Simulation summary

crystal; system; method; remark; Hf 4f7/2 BE shift from the substrate signal [eV]
hydroxylated m-HfO2(-111) termination (per nm²: 2.3 terminal OH, 2.3 μ-OH, 2.3 H2O); "surface Hf atom (bonded to 6 O, and to S of the adsorbate; 2.0 Å below the adsorbate-free surface's top heavy atom) beside intact adsorbed EtSH, coverage = 0.76/nm2"; HSE06 ΔSCF on r2SCAN+rVV10 geometries; "its lab check passed, but had no case like this; less sure for a transition metal in a compound"; 0.22